crystal & case & theory & remark & ΔVL on adsorption with respect to the adsorbate-free substrate [eV] \\
\hline
am-SiO₂ with a surface OH concentration of 4.1 per nm² & intact adsorbed RuCpEt(CO)2, θ = 0.69 nm⁻² & r²SCAN on r²SCAN+rVV10 geometries & one small patch, and a learned potential made the glass; the surface is metastable, as it has a lower form & -0.36 \\